DFT results

According to r²SCAN, YCo6Ga6 (Immm) (remark: the magnetic order is undecided) has a magnetic moment per atom of 0.00 Bohr magnetons per atom.